[DFT (PBEsol)] orthorhombic ZnSr (Pnma), (001) face, 9.3 Å thick: surface energy per unit area = 0.58 J/m²
[r2SCAN meta-GGA] orthorhombic Ga2Hf (Cmmm), (100) face, 7.9 Å thick: surface energy per unit area = 1.67 J/m²
[r2SCAN meta-GGA] hexagonal BaKSb (P6_3/mmc), (11-20) face, 11.9 Å thick: surface energy per unit area = 0.45 J/m²
[HSE06 hybrid DFT] tetragonal AgSrTeF (P4/nmm), (100) face, 4.3 Å thick: surface energy per unit area = 0.42 J/m²
[HSE06 hybrid DFT] NaLi4NBr2 (R-3m), (11-20) surface, 7.6 Å film: surface energy per unit area = 0.27 J/m²
[r2SCAN meta-GGA] orthorhombic GaCuZr (Pnma), (010) face, 8.3 Å thick: surface energy per unit area = 1.95 J/m²
[r2SCAN+D3(BJ)] GaTaO4 (Pbcn), (010) surface, 11.6 Å film: surface energy per unit area = 1.47 J/m²
[HSE06 hybrid DFT] monoclinic MoTa5 (C2/m), (100) face, 14.7 Å thick (remark: doubtful: it includes the strain energy of another functional's geometry): surface energy per unit area = 2.64 J/m²
[MACE-MPA-0 (machine-learned potential)] tetragonal CuMoTiHf (P4mm), (110) face, 9.1 Å thick: surface energy per unit area = 1.93 J/m²
[WC] orthorhombic AlGa2Sr (Pnma), (001) face, 17.2 Å thick (remark: doubtful: it includes the strain energy of another functional's geometry): surface energy per unit area = 0.92 J/m²
[DFT-LDA] V3Mo4 (I4/mmm), (100) surface, 6.1 Å film (remark: doubtful: it includes the strain energy of another functional's geometry): surface energy per unit area = 3.73 J/m²
[r2SCAN+D3(BJ)-ATM] hexagonal HfSi2 (hafnium disilicide) (P6_222), (0001) face, 11.3 Å thick: surface energy per unit area = 2.07 J/m²
[r2SCAN meta-GGA] Ta2Nb (I4/mmm), (100) surface, 6.6 Å film: surface energy per unit area = 2.83 J/m²
[DFT (PBEsol)] tetragonal Mo4Ta5 (I4/mmm), (100) face, 14.5 Å thick: surface energy per unit area = 3.71 J/m²
[DFT (PBEsol)] Mn8Si (I4/mmm), (110) surface, 20.8 Å film (remark: doubtful): surface energy per unit area = 3.27 J/m²
[WC] monoclinic CaO2 (calcium peroxide) (C2/c), (010) face, 7.1 Å thick: surface energy per unit area = 1.40 J/m²
[DFT (PBEsol)] BeGeSb2 (I-42d), (110) surface, 6.2 Å film: surface energy per unit area = 0.80 J/m²
[HSE06 hybrid DFT] tetragonal CuSr2 (I4/mcm), (100) face, 11.4 Å thick (remark: doubtful: it includes the strain energy of another functional's geometry): surface energy per unit area = 0.36 J/m²
[r2SCAN meta-GGA] orthorhombic Ir2Ti (Cmmm), (010) face, 17.7 Å thick: surface energy per unit area = 3.14 J/m²
[r2SCAN+rVV10+SOC] orthorhombic AlHf2Si2 (Immm), (100) face, 7.7 Å thick: surface energy per unit area = 2.08 J/m²
[HSE06 hybrid DFT] tetragonal SnPd8 (I4/mmm), (110) face, 5.9 Å thick (remark: doubtful: it includes the strain energy of another functional's geometry): surface energy per unit area = 1.43 J/m²
[PET-OMAD-S (machine-learned potential)] tetragonal AlZn2Sc2 (P4/mbm), (100) face, 6.7 Å thick: surface energy per unit area = 1.44 J/m²
[PET-MAD-S 1.6 (machine-learned potential)] rhombohedral WTa3 (R-3m), (0001) face, 4.7 Å thick: surface energy per unit area = 3.22 J/m²
[r2SCAN+rVV10] tetragonal Ge2C (I4_1/amd), (110) face, 7.4 Å thick (remark: doubtful: it includes the strain energy of another functional's geometry): surface energy per unit area = 1.69 J/m²